Cs2PdTeO6 (space group #164); HSE12s; calculated band gap 4.2 eV
GaAlSb2 (space group #122), (110) surface, 13.0 Å thick; DFT (LDA); calculated band gap 0.6 eV
PbHfO3 (lead hafnium oxide) (space group #11), (010) surface, 5.1 Å thick; HSEsol; valence band maximum below the vacuum level 6.3 eV
Hf3Ti4TaN8 (space group #166), neutral Ti vacancy (site 1 of 2), 32-site supercell, all Δμ = 0 relative to the elemental phases; hybrid DFT (HSE06) (remark: doubtful: it includes the strain energy of another functional's geometry); ΔEf 1.8 eV
TiVCl6 (space group #12), vanadium-site Zr, substitution level 1/4; r2SCAN+D3(BJ); net spin magnetization integrated over the cell 1 μ_B; maximum local spin moment 2.270 μ_B
HfTiSnSe2S4 (space group Cm); HSE06+D3; HfTiSnS6–HfTiSnSe6 mixing energy (Cm endmembers as reference) -15.08 meV atom⁻¹
FeIr2 (space group #164), Fe-site Co, substitution level 1/9; PBEsol+DMFT; largest local d moment surviving at long times in the paramagnet 1.839 μ_B; largest instantaneous d-electron local moment 2.425 μ_B
GeSc2Te4 (space group #119), (100) surface, 5.8 Å thick; HSEsol; calculated band gap 1.4 eV
Mn3Sn, (10-10) film, about 9 Å thick; BEEF-vdW; electronic density of states near the Fermi level (within about 0.2 eV) 1.206 states/eV per atom; spin polarization P close to the Fermi level 21.12 %; maximum local spin moment 2.192 μ_B
Ba2TiSe4 (space group #139), (100) surface, 7.4 Å thick; DFT (r2SCAN) (remark: doubtful: the cell's symmetry or starting geometry may have kept it from a lower structure); valence band maximum below the vacuum level 4.3 eV
BaIr2 (space group P4332), (001) surface, 10.0 Å film; hybrid DFT (HSE06) (remark: doubtful: it includes the strain energy of another functional's geometry); specific surface energy 1.3 J/m2
Ga3Al3Sb2PAs3 (space group #8); vdW-DF2; volume 27 Å³ per atom
Ta3V (space group #225), (110) surface, 4.5 Å thick; DFT (LDA); electronic density of states near the Fermi level (within about 0.2 eV) 1.479 states/eV per atom
Zn2SiO4 (zinc orthosilicate) (space group #121), (101) surface, 12.1 Å thick; DFT (r2SCAN); electron affinity (EA) 4.0 eV
HfTaS2Se2 (space group Cm), Bi substituting for Se (next to 3 Ta), 1 in 12; optB88-vdW; electronic density of states near the Fermi level (within about 0.4 eV) 0.357 states/eV per atom
MgGaAs (space group C2), (001) surface, 15.0 Å film; DFT (r2SCAN); film thickness t from the outermost nuclear positions 12.09 Å
HfTiS4 (space group #4), (100) surface, 5.8 Å thick; DFT (PBEsol); specific surface energy 0.2 J/m2
Ca2Zn3InGa4 (space group #21), Ca-site Hf, substitution level 1/6; DFT (r2SCAN); electronic density of states near the Fermi level (within about 0.4 eV) 0.244 states/eV per atom
SrRh2 (space group #194), (10-10) surface, 4.7 Å thick; DFT (LDA); work function Φ 1.9 eV
Al2O3 (aluminum(III) oxide) (space group #6), neutral O vacancy (site 1 of 9), 30-atom host supercell, Al-rich regime; DFT (PBEsol); ΔEf 1.4 eV
V5Se4 (space group #87), vanadium-site Li (12-fold site), substitution level 1/15; DFT (r2SCAN); substitution energy 0.9 eV
CaAg2TeSe4 (space group #74), (110) surface, 11.3 Å thick; PET-OMAD-S (machine-learned potential); specific surface energy 0.3 J/m2
Mg3V2O8 (magnesium orthovanadate) (space group #166), (0001) surface, 9.1 Å thick; DFT (LDA) (remark: doubtful: it includes the strain energy of another functional's geometry); specific surface energy 1.6 J/m2
AgBrCl (space group P21/m); HSE06+D3(BJ); calculated band gap 0.0 eV